DFT results

Q: What does r2SCAN give for a neutral Zn-site vacancy (V_Zn) in tetragonal Y₃Zn₂Ga (P4/mmm, no. 123) (24-atom cell, chemical potentials of the pure elements)?
A: The formation energy is 1.4 eV.

Task: estimate the r²SCAN+D3(BJ) result for a nanosheet of rhombohedral NbS₂H (R3m, no. 160) (layer count 3).
Answer: cleavage energy 0.4 J/m²

Q: What does r2SCAN give for orthorhombic KNa₂P (010) (Pmmn, no. 59) (16.0-Å-thick slab)?
A: The electron affinity is 1.9 eV.

Task: estimate the mBEEF result for tetragonal Zr₂AgAl (100) (I4/mmm, no. 139) (4.3-Å-thick slab).
Answer: density of states within about 0.2 eV of the Fermi level 1.674 states/eV per atom

Q: What does LDA give for Cs2HfBr4ClI (I4mm)?
A: The hole mass (harmonic mean over directions) is 0.861 m_e.

Q: What does r2SCAN give for a neutral Al vacancy (next to 10 Al and 2 Au) in AuAl7 (Fm-3m) (64-atom cell)?
A: The mean outward shift of the defect site's first shell of neighbours is -0.051 Å and the largest shift of a host atom is 0.070 Å.

Q: What does PBEsol give for monoclinic Ta₃Mo₃CN₅ (P2, no. 3)?
A: The volume is 10 Å³ per atom.

Task: estimate the HISS result for a sheet of KSnFI2 (P21/m) (2 layers).
Answer: computed smallest direct gap 3.712 eV and hole mass (harmonic mean over directions) 0.770 m_e

Q: What does PBEsol+DMFT give for Ta substituting for Sc in ScZrCoZn (F-43m) (1 in 8)?
A: The largest lasting moment of a d shell in the paramagnet is 0.660 μB and the largest instantaneous moment of a d shell is 1.574 μB.

Task: estimate the PBEsol result for tetragonal MgC₂ (100) (P4₂/mnm, no. 136) (11.8-Å-thick slab).
Answer: surface energy 1.2 J/m²

Q: What does HSE06 give for a neutral H interstitial in KAgRuF6 (P312) (27-atom cell)?
A: The computed gap between filled and empty levels is 0.114 eV, the net spin moment of the cell is 5 μB and the largest spin moment on one atom is 1.369 μB.

Q: What does HSE06 give for orthorhombic MgBeC₂N₄ (C222, no. 21)?
A: The computed band gap is 5.0 eV.

Task: estimate the r2SCAN result for monoclinic BaScCuTe₃ (110) (P2₁/m, no. 11) (7.6-Å-thick slab).
Answer: computed smallest direct gap 1.239 eV

Q: What does rev-vdW-DF2 give for W2S3Se (P21/m)?
A: The computed band gap is 0.9 eV.

Task: estimate the HISS result for stannite CuZn₂InS₄ (100) (13.6-Å-thick slab).
Answer: ionization potential 6.1 eV

Q: What does HSE06 give for Al substituting for Rh in Rh (Fm-3m) (1 in 27)?
A: The substitution energy is -2.4 eV.

Task: estimate the HISS result for InAl2As3 (Pmn21).
Answer: computed band gap 1.9 eV

Task: estimate the r2SCAN result for a neutral O interstitial (Oᵢ) in trigonal Mg₃RhCu₂ (P3̄m1, no. 164) (36 atoms/cell).
Answer: density of states within about 0.4 eV of the Fermi level 0.362 states/eV per atom

Task: estimate the HSE06 result for rhombohedral FrCrSe₂ (112̄0) (R3m, no. 160) (7.7-Å-thick slab).
Answer: net magnetic moment 0.8 μB per atom

Q: What does LDA give for a neutral Te interstitial (Teᵢ) in trigonal ZrPtSe₂Te₂ (P3̄m1, no. 164) (24 atoms/cell)?
A: The density of states within about 0.4 eV of the Fermi level is 0.417 states/eV per atom.

Q: What does MVS give for InAl2P2As (Cm)?
A: The hole mass (harmonic mean over directions) is 0.353 m_e.

Task: estimate the PBEsol+SOC result for Ce substituting for Sr (Ce_Sr) in orthorhombic SrO₂ (Cmcm, no. 63) (1 of 12 replaced) (remark: doubtful).
Answer: net spin moment of the cell 0.004 μB and largest spin moment on one atom 0.001 μB

Q: What does HSE06 give for a neutral Al-site vacancy (V_Al) in orthorhombic Y₄Au₃Al (Pmm2, no. 25) (32 atoms/cell)?
A: The density of states within about 0.4 eV of the Fermi level is 0.642 states/eV per atom.

Task: estimate the r2SCAN result for tetragonal ZrTa₂Fe₃ (101) (P4/mmm, no. 123) (11.6-Å-thick slab).
Answer: mean distance to the nearest neighbour 2.596 Å, distance between the film's outermost nuclei 10.69 Å and shortest distance between two atoms 2.477 Å